First-principles data

monoclinic HfO2 (space group P21/c), F on O's site next to Sn on Hf's site; DFT-HSE06; metastable transition level above valence band (+1/0) 4.38 eV; metastable transition level below conduction band (+1/0) 1.31 eV; metastable transition level above valence band (0/-1) 3.91 eV; metastable transition level below conduction band (0/-1) 1.78 eV
monoclinic ZrO2 (space group P21/c), F on O's site next to Sr on Zr's site; DFT-r2SCAN; metastable transition level above valence band (0/-1) 0.29 eV